First-principles data

compound & space group & system & theory & remark & result \\
\hline
Mo$_3$Si & Pm$\bar{3}$n, no. 223 & S trapped at a vacancy of Mo, S with 6 Mo and 3 Si neighbors, including Mo vacancy formation, chemical potentials from gaseous S$_2$ for S and the pure element for Mo & RPBE on rescaled r2SCAN geometries & not checked against measurements & solution energy without ZPE correction 1.61 eV; ZPE-corrected solution energy (ZPE from r2SCAN) 1.64 eV \\
TaN & P-6m2 & Pd on Ta's site & optB86b-vdW on r2SCAN geometries & not checked against measurements & solution energy of Pd relative to bulk Pd and bulk Ta 3.93 eV \\
Ta4N5 & I4/m & K on Ta's site & RPBE on r2SCAN geometries & not checked against measurements & solution energy of K relative to bulk K and bulk Ta 5.27 eV \\
Si$_2$Ti & Cmcm, no. 63 & Cl trapped at a vacancy of Si, symmetry-distinct Si site of lowest energy, 4 Cl–Ti and 8 Cl–Si contacts, vacancy creation included, Cl$_2$ gas and elemental Si as reservoirs & r2SCAN & not checked against measurements & solution energy without ZPE correction 2.26 eV; dissolution energy including zero-point vibrational energy 2.28 eV \\
GeS$_2$ glass & - & one Cl2 molecule, min.-energy site, 1 cell, d(center–nearest atom) = 2.84 Å in pristine glass, min. contact d(Cl···S) = 2.61 Å & r2SCAN+rVV10 & not checked against measurements; a learned potential made the glass; for the intact gas, which may also react with the glass & solution energy (relative to the free gas, negative if bound) -0.47 eV; ΔZPE of dissolution 0.02 eV \\
NV & P$\bar{6}$m2, no. 187 & Zr dopant on a vanadium site & r2SCAN & not checked against measurements & solution energy of Zr relative to bulk Zr and bulk V 1.33 eV \\
IrSi & Pnma, no. 62 & Cr dopant on a Si site, chemical-potential range limited by precipitation of the pure elements or by vacancies forming spontaneously, without other compounds as competing phases & r2SCAN & not checked against measurements & solution energy of Cr under Ir-rich conditions, relative to bulk Cr 0.94 eV; solution energy of Cr under Si-rich conditions, relative to bulk Cr 2.41 eV \\
Al$_2$Pt & Fm$\bar{3}$m, no. 225 & Si dopant on an Al site & r2SCAN & not checked against measurements & solution energy of Si relative to bulk Si and bulk Al 0.49 eV \\
Ni$_2$Si & Pnma, no. 62 & Mo dopant on a Si site, chemical-potential range limited by precipitation of the pure elements or by vacancies forming spontaneously, without other compounds as competing phases & r2SCAN & not checked against measurements & solution energy of Mo under Ni-rich conditions, relative to bulk Mo 1.30 eV; solution energy of Mo under Si-rich conditions, relative to bulk Mo 2.88 eV \\
RuSi & Pm-3m & Nb on Si's site & RPBE on r2SCAN geometries & not checked against measurements; may not be converged with the cell's size & solution energy of Nb relative to bulk Nb and bulk Si 1.04 eV \\
B$_2$Ti & P6/mmm, no. 191 & Cl trapped at a vacancy of B, Cl uptake from HCl with H$_2$ evolution, at a site bordered by 3 B and 6 Ti, counting the cost of creating the vacancy by moving one B to its elemental phase & r2SCAN & not checked against measurements & solution energy without ZPE correction 9.83 eV; dissolution energy including zero-point vibrational energy 9.84 eV \\
CNb & Fm$\bar{3}$m, no. 225 & Cl trapped at a vacancy of C, Cl adjacent to 6 Nb and 12 C, including the cost of creating the C vacancy, relative to gas-phase Cl$_2$ and pure carbon & r2SCAN+rVV10 on rescaled r2SCAN geometries & not checked against measurements; the defect's cell may have distorted, which slightly raises its energy & solution energy without ZPE correction 1.75 eV; ZPE-corrected solution energy (ZPE from r2SCAN) 1.79 eV \\